Calculated properties

| compound | space group | case | functional | remark | result |
|---|---|---|---|---|---|
| cubic Sn2BiTaO6 | Fm-3m | - | DFT (LDA) | - | mh* (harmonic average over directions) 0.337 m0 |
| HfSiO4 | P-6m2 | -4.5% biaxial strain in the (0001) plane | AM05 | - | mh* (harmonic average over directions) 1.754 m0 |
| HfGeO4 | P-4m2 | - | WC | doubtful | mh* (harmonic average over directions) 1.654 m0 |
| orthorhombic Mo3WS8 | Imm2 | +1.5% uniaxial strain along [100], other dimensions held | GFN1-xTB (tight binding) | doubtful: it relaxed to a cell whose proportions differ from the given one's by over 8% | mh* (harmonic average over directions) 0.925 m0; energy difference ΔE with respect to the unstrained lattice 1.953 meV atom⁻¹; σ_uniaxial (tensile > 0) 2.324 GPa |
| tetragonal calcium selenogallate (CaGa2Se4) | I-4 | - | DFT-PBE | - | mh* (harmonic average over directions) 1.087 m0; shear modulus (VRH average) 10.39 GPa; polycrystalline Young's modulus (Hill) 26.87 GPa; C11 58.32 GPa; C12 17.90 GPa |
| orthorhombic Pb6W2O10Br3Cl | Amm2 | +2% uniaxial strain along [001], other dimensions held | DFT-PBE | - | mh* (harmonic average over directions) 0.979 m0; energy difference ΔE with respect to the unstrained lattice 0.687 meV atom⁻¹; σ_uniaxial (tensile > 0) 0.764 GPa |
| orthorhombic Sc2HfGeO7 | Cmc21 | on the lattice of Sc2TiGeO7 | DFT-PBE | doubtful | mh* (harmonic average over directions) 7.518 m0 |
| tetragonal Sr2ZrTiO6 | P4/mbm | - | DFT-PBEsol | doubtful | mh* (harmonic average over directions) 1.010 m0 |
| SnGe3Se2S2 | Pm | +1.5% biaxial strain in the (001) plane | GLLB-SC | - | mh* (harmonic average over directions) 0.551 m0 |
| Ca2SO | P4/mmm | - | vdW-DF-C09 | - | mh* (harmonic average over directions) 0.664 m0; shear modulus (VRH average) 54.69 GPa; polycrystalline Young's modulus (Hill) 131.6 GPa; C11 146.9 GPa; C12 49.49 GPa |
| hexagonal NaLiS2 | P63/mmc | - | DFT-PBEsol | - | mh* (harmonic average over directions) 0.701 m0; shear modulus (VRH average) 9.17 GPa; polycrystalline Young's modulus (Hill) 25.17 GPa; C11 58.63 GPa; C12 27.45 GPa |
| orthorhombic MnNiF4 | Cmmm | - | DFT-PBEsol | doubtful | mh* (harmonic average over directions) 2.842 m0 |